DFT results

r²SCAN+D3(BJ) run on C12H4Br4O2 (space group No. 14), 2 GPa (remark: without LO-TO splitting) finished: highest-frequency Γ mode without LO–TO splitting = 3232 cm^-1
PBEsol run on intermetallic WAl8 (space group No. 139) (remark: without LO-TO splitting) finished: highest-frequency Γ mode without LO–TO splitting = 330 cm^-1
MACE-MPA-0 (machine-learned potential) run on Mg4CdHgS6 (space group P2/m) (remark: without LO-TO splitting) finished: highest-frequency Γ mode without LO–TO splitting = 356 cm^-1
PBEsol run on intermetallic Hf5Zn (space group No. 123) (remark: without LO-TO splitting) finished: highest-frequency Γ mode without LO–TO splitting = 170 cm^-1
HSE06 run on intermetallic MgY2Pd3 (space group No. 123) (remark: without LO-TO splitting) finished: highest-frequency Γ mode without LO–TO splitting = 255 cm^-1
PBEsol run on MgTiBr6 (magnesium titanium bromide) (space group No. 148) (remark: without LO-TO splitting) finished: highest-frequency Γ mode without LO–TO splitting = 264 cm^-1
rVV10 run on C16H8Br2P2O2 (space group No. 14) (remark: doubtful: the cells may differ in a second way, such as a distortion that only some of them made, so their differences needn't come from the stated change; without LO-TO splitting) finished: highest-frequency Γ mode without LO–TO splitting = 3363 cm^-1
PET-MAD-S 1.6 (machine-learned potential) run on Sn2Ca3GeF18 (space group No. 155) (remark: without LO-TO splitting) finished: highest-frequency Γ mode without LO–TO splitting = 607 cm^-1